| Compound | Space group | Method | Result |
|---|---|---|---|
| hexagonal Ga<sub>2</sub>Cu<sub>2</sub>ZrHf | P-6m2, hexagonal | r2SCAN | unsigned quadrupole coupling constant (QCC) of Zr 28.1 MHz; highest pure quadrupole resonance frequency of zirconium 8.43 MHz; V<sub>zz</sub>(Cu) 0.26 ×10²¹ V/m²; η<sub>Q</sub>(Cu) 0.00; unsigned quadrupole coupling constant (QCC) of Cu 1.40 MHz; highest pure quadrupole resonance frequency of copper 0.702 MHz |
| DyZnIn | P63/mmc | r2SCAN | unsigned quadrupole coupling constant (QCC) of In 151 MHz; highest pure quadrupole resonance frequency of indium 25.1 MHz |
| triclinic C<sub>28</sub>H<sub>28</sub>N<sub>2</sub>NiO<sub>2</sub>S<sub>4</sub> | P-1, triclinic | r2SCAN+rVV10 | unsigned quadrupole coupling constant (QCC) of Ni 10.3 MHz; highest pure quadrupole resonance frequency of nickel 5.33 MHz; V<sub>zz</sub>(O) 16.0 ×10²¹ V/m²; η<sub>Q</sub>(O) 0.43; unsigned quadrupole coupling constant (QCC) of O 9.89 MHz; highest pure quadrupole resonance frequency of oxygen 2.87 MHz |
| tetragonal Zn<sub>4</sub>CuSr<sub>2</sub>Ge<sub>3</sub> | P-4m2, tetragonal | r2SCAN | unsigned quadrupole coupling constant (QCC) of Cu 6.06 MHz; highest pure quadrupole resonance frequency of copper 3.03 MHz |
| monoclinic BiTl<sub>2</sub>AsTe<sub>4</sub> | P2/m, monoclinic | r2SCAN+rVV10 | unsigned quadrupole coupling constant (QCC) of As 14.4 MHz; highest pure quadrupole resonance frequency of arsenic 8.02 MHz |
| tetragonal AlRuSc<sub>2</sub> | P4/mmm, tetragonal | r2SCAN | unsigned quadrupole coupling constant (QCC) of Ru 45.2 MHz; highest pure quadrupole resonance frequency of ruthenium 13.6 MHz; V<sub>zz</sub>(Al) -0.24 ×10²¹ V/m²; η<sub>Q</sub>(Al) 0.00; unsigned quadrupole coupling constant (QCC) of Al 0.855 MHz; highest pure quadrupole resonance frequency of aluminum 0.256 MHz |
| trigonal Ga<sub>2</sub>Zn<sub>2</sub>ZrSc | P-3m1, trigonal | r2SCAN | unsigned quadrupole coupling constant (QCC) of Zr 35.0 MHz; highest pure quadrupole resonance frequency of zirconium 10.5 MHz; V<sub>zz</sub>(Zn) 4.65 ×10²¹ V/m²; η<sub>Q</sub>(Zn) 0.00; unsigned quadrupole coupling constant (QCC) of Zn 13.7 MHz; highest pure quadrupole resonance frequency of zinc 4.11 MHz |
| triclinic C<sub>22</sub>H<sub>25</sub>NO<sub>5</sub>S | P1, triclinic | r2SCAN+rVV10 | unsigned quadrupole coupling constant (QCC) of S 29.6 MHz; highest pure quadrupole resonance frequency of sulfur 16.6 MHz |